Simulation summary

With RPBE ΔSCF on r2SCAN+rVV10 geometries, we obtain for a C atom (bonded to 2 H, O and C; one of 3 alike) of intact adsorbed (3-aminopropyl)triethoxysilane on Ru(0001), with a quarter layer of O in hcp hollows (2×2) (coverage 0.57 per nm²) (remark: its lab check passed, but had no case like this; the hole is probably overscreened in this small cell) a C 1s BE (vs. E_F, one-point calibration to experiment) of 287.23 eV.

Calculations on an O atom (neighbours Ga at 1.83 Å (which has 4 O), Zn at 1.90 Å (3 O), In at 2.08 Å (6 O); 2.93 Å from the defect) at an O vacancy (charge 0; the missing O was bonded to 2 Ga and 2 Zn; nearest metals Ga at 1.5 Å, Ga at 1.6 Å, Zn at 2.5 Å, Zn at 3.3 Å and Zn at 3.6 Å) in low-density a-InGaZnO₄ model with ρ = 5.24 g·cm⁻³ (broadening = 1 eV, energy calibrated to expt. ZnO peak) with LAK with a full core hole on r2SCAN geometries (remark: not checked against measurements; a learned potential made the glass) yield an O K-edge absorption cross section at the 1st of 2 peaks of 0.81 Mb and an O K-edge XANES peak height (absolute cross section, 2nd of 2 peaks) of 0.98 Mb.